r2SCAN+U run on Cu3MnScHfO6 [P6322] (remark: the magnetic order is undecided) finished: site magnetic moment (max.) = 4.28 μB, saturation magnetization = 0.00 T, energy change from FM to the most stable non-FM ordering = 0.0 meV per magnetic atom
r²SCAN run on tungsten gallium silicide WGaSi [C2, no. 5] finished: E_form = -0.14 eV atom⁻¹
HSE06 run on K6CdP2Te [R-3m, no. 166] finished: calculated smallest direct gap = 1.77 eV, calculated E_g^SOC = 1.67 eV
r2SCAN+rVV10 run on NH4Mo2F13 [P1, no. 1] finished: calculated band-gap energy = 3.47 eV
r²SCAN run on BaSr2Be6Al3As9 [P6_3, no. 173] finished: E_form = -0.61 eV atom⁻¹
r2SCAN+rVV10 run on CoAlCrBSe6 [P-1, no. 2] finished: E_form = -0.48 eV atom⁻¹
HSE06 run on Cs4BiCu6SbF22 [Cm, no. 8] (remark: the magnetic order is undecided) finished: site magnetic moment (max.) = 0.83 μB, saturation magnetization = 0.04 T, energy change from FM to the most stable non-FM ordering = -20 meV per magnetic atom
r²SCAN run on Mn-Ir-Al compound Mn2IrAl [F-43m, no. 216] (remark: the magnetic order is undecided) finished: site magnetic moment (max.) = 3.63 μB, saturation magnetization = 0.00 T, unsigned degree of spin polarisation at E_F = 0.00 %, energy change from FM to the most stable non-FM ordering = -31 meV per magnetic atom
r2SCAN+U+rVV10 run on FeRhO2(SO4) [P-1, no. 2] finished: E_form = -1.31 eV atom⁻¹
r²SCAN run on Sr-Ru compound Sr5Ru3 [Pmmm, no. 47] finished: site magnetic moment (max.) = 0.10 μB, saturation magnetization = 0.00 T, unsigned degree of spin polarisation at E_F = 0.00 %
r²SCAN run on Fe-Pd compound FePd2 [Pnma, no. 62] finished: site magnetic moment (max.) = 3.49 μB, saturation magnetization = 1.11 T, unsigned degree of spin polarisation at E_F = 70 %, energy change from FM to the most stable non-FM ordering = 67 meV per magnetic atom
r2SCAN+U run on lutetium nickel oxide Lu2NiO5 [P2_1/c, no. 14] finished: E_form = -2.68 eV atom⁻¹